Simulation summary

A surface Hf atom (bonded to 8 O; 4.2 Å below the adsorbate-free surface's top heavy atom) beside reacted F2 (split into 2 × F (on Hf)) on hydroxylated monoclinic HfO2(001) surface (7.6 bridging OH/nm²) (coverage 0.95 per nm²) was studied in PBEsol ΔSCF on r2SCAN+rVV10 geometries (remark: its lab check passed, but had no case like this; its calibration, in a metal, may not carry over; other products may be lower; less sure for a transition metal in a compound), where its core-level Hf 4f7/2 binding energy (from the vacuum level of the adsorbate-free surface, calibrated to one measured line) equals 21.21 eV.